First-principles data

Calculations on MnCoIn [I4mm, tetragonal] with DFT-PBEsol (remark: doubtful) yield a magneto-crystalline anisotropy energy per atom (positive values indicate an easy axis) of 0.047 meV per atom and a magnetocrystalline anisotropy energy per unit volume (positive values favor an easy axis) of 0.524 MJ/m³.
With DFT (r2SCAN), we obtain for MnFeZrGe2 [I-4m2, tetragonal] (+3% isotropic strain within the (110) plane) a net magnetization of 1.06 Bohr magnetons per atom.
With DFT (r2SCAN), we obtain for Ca2Ni3CuSiGe [P3m1, trigonal] a cell volume per atom of 17.3 Å³ per atom.
With WC, we obtain for TaAu6Ni [P4/mmm, tetragonal] a D(E) averaged from about 0.4 eV below to about 0.4 eV above E_F of 1.141 states/eV per atom.
With PET-OMAD-S (machine-learned potential), we obtain for Ti2ZrSiGe5 [C2] (remark: without LO-TO splitting) a highest Γ-point phonon frequency of 305 cm^-1.
With SOGGA, we obtain for BaAg2P2 [I4/mmm] a calculated electronic band gap of 0.00 eV.
With hybrid DFT (HSE06), we obtain for Cs2SiCl5Br [I4mm, tetragonal] a calculated electronic band gap of 4.33 eV.
Calculations on NaLiSc2S4 [P3m1, trigonal] (under an applied pressure of 16 GPa) with PET-OMat-S (machine-learned potential) yield a cell volume per atom of 16.0 Å³ per atom.